| Formula | Symmetry | Theory | Density of states at the Fermi energy [per eV per atom] |
|---|---|---|---|
| AsBa2Bi2In2 | C2/m | r2SCAN+rVV10 | 0.27 |
| AlBi2Ga | R3m | r2SCAN+rVV10 | 0.007 |
| Sb3Se2 | R-3m | r2SCAN+rVV10 | 0.58 |
| Ni9SbV2 | P4/mmm | r2SCAN | 0.82 |
| Ag2La3Zn2 | Immm | r2SCAN | 0.75 |
| Al2Cu5Zn | P4/mmm | r2SCAN | 0.23 |
| A-site-ordered BaMn2O6Y | C2/m | r2SCAN+U | 0.12 |
| AgBaZn | P6_3/mmc | r2SCAN | 0.70 |
| YTiZn4 | F-43m | r2SCAN | 0.51 |
| GePd2SiSr | I4mm | r2SCAN | 0.54 |
| K2SrSn4 | C2/c | r2SCAN | 0.12 |
| FeNiRh6 | P4/mmm | r2SCAN | 1.00 |
| InPt3 | I4/mmm | r2SCAN | 0.67 |
| Ga2Ir2LaMg | P-3m1 | r2SCAN | 0.32 |
| AgGa7La2 | P-4m2 | r2SCAN | 0.18 |
| Al5PtSc | P4/mmm | r2SCAN | 0.29 |